First-principles data

* TaW2Mo3 [P4/mmm, tetragonal], neutral W monovacancy, 24-atom host supercell: HSE03 near-Fermi-level density of states (DOS, window half-width ≈ 0.4 eV) 0.570 states/eV per atom
* Y2Pt [Pnma, orthorhombic], (001) surface, slab thickness = 4.4 Å: DFT (r2SCAN) near-Fermi-level density of states (DOS, window half-width ≈ 0.4 eV) 0.733 states/eV per atom
* SrMgCu10 [Pmmm, orthorhombic], Ag-on-Cu substitution (site 4 of 5), 1 out of 40: DFT (r2SCAN) lattice constant a 4.047 angstrom, cell parameter along the b axis 5.021 angstrom, c-axis lattice parameter 8.705 angstrom, average nearest-neighbor distance at the 11-coordinate dopant site 2.738 angstrom, lattice volume change on a per-atom basis 1.024 %
* rock-salt InAs: hybrid DFT (HSE06) (remark: doubtful: it includes the strain energy of another functional's geometry) ΔH_f -0.09 eV atom⁻¹; vs measured: InAs (F-43m): formation enthalpy = -58.6 kJ/mol (298 K)
* CaCu11Si [P-1, triclinic]: vdW-DF2 near-Fermi-level density of states (DOS, window half-width ≈ 0.4 eV) 0.309 states/eV per atom
* BaNi2Si [R-3m, rhombohedral], (11-20) surface, slab thickness = 12.0 Å: HISS near-Fermi-level density of states (DOS, window half-width ≈ 0.2 eV) 0.450 states/eV per atom
* MoP2 [Cmc21, orthorhombic]: r2SCAN+SOC near-Fermi-level density of states (DOS, window half-width ≈ 0.4 eV) 0.161 states/eV per atom
* In3AlNP3 [Cm], neutral Al-on-In antisite (site 2 of 6), 48-atom cell, from the pure elements: DFT (LDA) (remark: doubtful: it includes the strain energy of another functional's geometry) formation energy -0.94 eV
* CaNi4Si6 [I-42m, tetragonal], (001) surface, slab thickness = 4.2 Å: DFT (r2SCAN) (remark: doubtful) near-Fermi-level density of states (DOS, window half-width ≈ 0.2 eV) 0.418 states/eV per atom
* ScAg8 [I4/mmm], (110) surface, 12.2 Å film: hybrid DFT (HSE06) theoretical E_g 0.00 eV
* Ti3AlC [Pm-3m], Br substituting for C, 14.3% Br: r2SCAN+SOC near-Fermi-level density of states (DOS, window half-width ≈ 0.4 eV) 0.794 states/eV per atom
* CsKNH5 [Cm]: B3PW91 mean atomic volume 19.1 A^3/atom
* Ca4IrO6 [R-3c, rhombohedral], Rh-on-Ir substitution, 1 out of 4: vdW-DF-C09 (remark: doubtful: it includes the strain energy of another functional's geometry) substitution energy -0.39 eV
* NbSn2 [I4/mmm], (100) surface, 9.1 Å film: DFT (LDA) vacuum work function 4.58 eV
* Nb5Pd4Au [P4/mmm, tetragonal], (110) surface, slab thickness = 7.9 Å: r2SCAN+SOC near-Fermi-level density of states (DOS, window half-width ≈ 0.2 eV) 0.937 states/eV per atom
* TiNb2Ru3 [P-3m1, trigonal], (10-10) surface, slab thickness = 7.6 Å: DFT (PBEsol) surface formation energy 2.59 J/m²
* Heusler DyPd2Sn: PBEsol+SOC net magnetic moment μ 1.18 μB/atom
* UNCl [P4/nmm, tetragonal], Se-on-Cl substitution, Se doping level: 25%: DFT (PBEsol) near-Fermi-level density of states (DOS, window half-width ≈ 0.4 eV) 1.638 states/eV per atom, spin polarization P close to the Fermi level 90.98 %, total spin moment m_s of the cell 6.971 Bohr magnetons, maximum local spin moment 1.425 Bohr magnetons
* Nb3MoAl2C2 [P3m1, trigonal], Ta-on-Nb substitution (site 1 of 3), 1 out of 12: WC (remark: doubtful: it includes the strain energy of another functional's geometry) substitution energy -0.03 eV
* MoMnIrSi [F-43m], (110) surface, 8.4 Å film: r2SCAN+rVV10 (remark: doubtful) near-Fermi-level density of states (DOS, window half-width ≈ 0.2 eV) 0.533 states/eV per atom, spin polarization P close to the Fermi level 21.86 %, maximum local spin moment 3.685 Bohr magnetons
* Ru2PtNiAl4 [P4/mmm, tetragonal], Cu-on-Ni substitution, 1 out of 4: DFT (r2SCAN) lattice constant a 3.023 angstrom, c-axis lattice parameter 11.56 angstrom, average nearest-neighbor distance at the 14-coordinate dopant site 2.746 angstrom, lattice volume change on a per-atom basis 0.509 %
* NbV2 [P63/mmc, hexagonal]: DFT (r2SCAN) lattice constant a 5.092 angstrom, c-axis lattice parameter 8.054 angstrom
* Heusler ScCu2Ga, (110) surface, slab thickness = 6.5 Å: PET-OMAD-S (machine-learned potential) surface formation energy 1.45 J/m²
* Sr2Pd2In3 [C2/m, monoclinic], (001) surface, slab thickness = 7.0 Å: hybrid DFT (HSE06) theoretical E_g 0.00 eV
* Mg2Cd3Te5 [C2, monoclinic], (100) surface, slab thickness = 20.4 Å: DFT (r2SCAN) E_vac − E_CBM 4.13 eV
* Ga6AlAs5Sb2 [P1, triclinic], Si-on-Sb substitution (next to 3 Al and 1 Ga), 1 out of 6: MS-PBEl (remark: doubtful: it includes the strain energy of another functional's geometry) substitution energy 0.56 eV
* HfSnSSe3 [Pm, monoclinic], 2D sheet, 1-layer slab: r2SCAN+rVV10 ΔH_f -0.94 eV atom⁻¹
* η-Ti4Cu2O: hybrid DFT (HSE06) ΔH_f -0.91 eV atom⁻¹
* EuHg3 [P63/mmc]: DFT (r2SCAN) (remark: not the ground state) stiffness matrix element C13 33.31 GPa, stiffness matrix element C33 71.98 GPa, stiffness matrix element C44 12.76 GPa, maximum local spin moment 6.946 Bohr magnetons, Poisson's ratio (Voigt–Reuss–Hill average) 0.387, polycrystalline P-wave velocity 2.163 km s⁻¹
* BaSbO3 [C2/m]: MACE-MPA-0 (machine-learned potential) ΔH_f -2.17 eV atom⁻¹
* CoPt2Ni4 [R3m, rhombohedral], (11-20) surface, slab thickness = 5.2 Å: DFT (PBEsol) surface formation energy 2.38 J/m²
* Sc2InN3 [Cmcm, orthorhombic]: hybrid DFT (HSE06) lattice constant a 4.549 angstrom, cell parameter along the b axis 13.62 angstrom, c-axis lattice parameter 4.540 angstrom, density 5.827 g/cm3, average nearest-neighbour interatomic distance 2.225 angstrom, shortest interatomic contact 2.188 angstrom